Computed values

When an As dopant on a N site next to a B dopant on a Ga site (As_N–B_Ga) in GaN (gallium mononitride) (charge +2, C1 symmetry, local vibrational mode: the 2nd highest of 8) is calculated with r2SCAN, the harmonic vibrational frequency shift on substituting ¹⁰B for the defect's ¹¹B is 30.1 cm⁻¹ and the harmonic ¹⁴N → ¹⁵N isotope shift for an N atom 1.55 Å from the defect B atom is -4.2 cm⁻¹.

We ran r2SCAN on a vanadium dopant on a Si site next to a C self-interstitial in 4H-carborundum (4H polytype, charge +3, Cs symmetry, local vibrational mode: the highest of 4, an asymmetric C-C-C stretch) and found that its harmonic vibrational frequency shift on substituting ¹³C for the defect's ¹²C is -36.8 cm⁻¹ and its Δω_harm (¹²C→¹³C, one C at 1.41 Å from defect C) is -11.1 cm⁻¹.

When a Si dopant on a Hf site next to a Sr dopant on a Hf site (Si_Hf–Sr_Hf) in ferroelectric orthorhombic hafnium(IV) oxide (charge -2, C1 symmetry, local vibrational mode: the 3rd highest of 3, mainly a stretch of O-Si) is calculated with r2SCAN (remark: its lab check passed, but had no case like this; may lie within the host's longitudinal optical band), the change in harmonic wavenumber when the defect's silicon-28 atom is replaced by silicon-30 is -6.1 cm⁻¹.